DFT results

1. C10H8As3O6Ta in C2: r²SCAN+rVV10 atomic volume 13.2 Å³/atom